FeNiRh (Imm2) by DFT (r2SCAN) => imaginary dielectric function ε_2 (interband only) at 0.5 eV 32, imaginary dielectric function ε_2 (interband only) at 0.75 eV 36, imaginary dielectric function ε_2 (interband only) at 1 eV 42, imaginary dielectric function ε_2 (interband only) at 1.25 eV 37, imaginary dielectric function ε_2 (interband only) at 1.5 eV 40, imaginary dielectric function ε_2 (interband only) at 2 eV 27
Hf2AuC (Cmcm) by DFT (r2SCAN) => imaginary dielectric function ε_2 (interband only) at 3 eV 12, imaginary dielectric function ε_2 (interband only) at 5 eV 8.7
GdNiSi2 (Cmcm) by DFT (r2SCAN) => imaginary dielectric function ε_2 (interband only) at 3 eV 13, imaginary dielectric function ε_2 (interband only) at 5 eV 9.6
cubic perovskite SrTaO3 (Pm-3m) by DFT (r2SCAN) => imaginary dielectric function ε_2 (interband only) at 3 eV 0.37, imaginary dielectric function ε_2 (interband only) at 5 eV 0.44
CaPt2Ga2 (I4/mmm) by DFT (r2SCAN) => imaginary dielectric function ε_2 (interband only) at 0.5 eV 45, imaginary dielectric function ε_2 (interband only) at 0.75 eV 49, imaginary dielectric function ε_2 (interband only) at 1 eV 33, imaginary dielectric function ε_2 (interband only) at 1.25 eV 29, imaginary dielectric function ε_2 (interband only) at 1.5 eV 28, imaginary dielectric function ε_2 (interband only) at 2 eV 14
GdFeCoSi2 (I-4m2) by DFT (r2SCAN) => imaginary dielectric function ε_2 (interband only) at 3 eV 12, imaginary dielectric function ε_2 (interband only) at 5 eV 7.7
Ni5Sb (Cmmm) by DFT (r2SCAN) => imaginary dielectric function ε_2 (interband only) at 0.5 eV 95, imaginary dielectric function ε_2 (interband only) at 0.75 eV 62, imaginary dielectric function ε_2 (interband only) at 1 eV 41, imaginary dielectric function ε_2 (interband only) at 1.25 eV 35, imaginary dielectric function ε_2 (interband only) at 1.5 eV 29, imaginary dielectric function ε_2 (interband only) at 2 eV 21
AuBiAs2 (C2/m) by DFT (r2SCAN) => imaginary dielectric function ε_2 (interband only) at 3 eV 13, imaginary dielectric function ε_2 (interband only) at 5 eV 6.7
PuAl2Si2 (Imma) by DFT (r2SCAN) => imaginary dielectric function ε_2 (interband only) at 0.5 eV 41, imaginary dielectric function ε_2 (interband only) at 0.75 eV 52, imaginary dielectric function ε_2 (interband only) at 1 eV 48, imaginary dielectric function ε_2 (interband only) at 1.25 eV 54, imaginary dielectric function ε_2 (interband only) at 1.5 eV 47, imaginary dielectric function ε_2 (interband only) at 2 eV 34
Ti4Ru3Al (Pmmm) by DFT (r2SCAN) => imaginary dielectric function ε_2 (interband only) at 0.5 eV 27, imaginary dielectric function ε_2 (interband only) at 0.75 eV 31, imaginary dielectric function ε_2 (interband only) at 1 eV 31, imaginary dielectric function ε_2 (interband only) at 1.25 eV 33, imaginary dielectric function ε_2 (interband only) at 1.5 eV 37, imaginary dielectric function ε_2 (interband only) at 2 eV 31
LaCu2In5 (Immm) by DFT (r2SCAN) => imaginary dielectric function ε_2 (interband only) at 0.5 eV 71, imaginary dielectric function ε_2 (interband only) at 0.75 eV 60, imaginary dielectric function ε_2 (interband only) at 1 eV 50, imaginary dielectric function ε_2 (interband only) at 1.25 eV 48, imaginary dielectric function ε_2 (interband only) at 1.5 eV 38, imaginary dielectric function ε_2 (interband only) at 2 eV 31
D0c Pt3Al by DFT (r2SCAN) => imaginary dielectric function ε_2 (interband only) at 0.5 eV 29, imaginary dielectric function ε_2 (interband only) at 0.75 eV 77, imaginary dielectric function ε_2 (interband only) at 1 eV 36, imaginary dielectric function ε_2 (interband only) at 1.25 eV 22, imaginary dielectric function ε_2 (interband only) at 1.5 eV 20, imaginary dielectric function ε_2 (interband only) at 2 eV 30